Simulation summary

| Formula | Space group | Case | Functional | Remark | Total magnetization of the cell [Bohr magnetons] |
|---|---|---|---|---|---|
| scheelite lutetium vanadate | - | La_V defect, 12.5% La | GGA-PBEsol | - | 2 |
| BiCaFe2O6 | R3 | Ru_Fe defect (site 2 of 2), 1 in 8 | r²SCAN | doubtful: the smearing may have much effect on the result | 35.93 |